GGA-PBE gives the (001) facet of monoclinic MgHg₂ (#12) (d_slab = 13.5 Å) (remark: doubtful: the cells may differ in a second way, such as a distortion that only some of them made, so their differences needn't come from the stated change) an E_vac − E_F of 2.69 eV.